| crystal | symmetry | case | method | distance between the slab's top and bottom atomic planes, not counting H [angstrom] | closest contact distance among atoms other than hydrogen [angstrom] |
|---|---|---|---|---|---|
| SnGe | P63mc | (10-10) slab, film thickness: 7.5 Å, termination: H | DFT (PBEsol) | 4.895 | 2.625 |
| alpha-Ge | - | (110) slab, film thickness: 10.1 Å, termination: H | DFT (PBEsol) | 7.951 | 2.441 |
| wurtzite SiGe | P63mc | (10-10) surface, 10.1 Å film, hydrogen-capped | r2SCAN meta-GGA | 7.818 | 2.386 |
| diamond cubic Si | Fd-3m | (111) surface, 15.7 Å film, hydrogen-capped | DFT (PBEsol) | 13.27 | 2.344 |
| 2H-SiC | P63mc | (11-20) slab, film thickness: 12.3 Å, termination: H | DFT (PBEsol) | 10.74 | 1.871 |
| hexagonal diamond Sn | - | (10-10) slab, film thickness: 8.0 Å, termination: H | DFT (PBEsol) | 5.209 | 2.808 |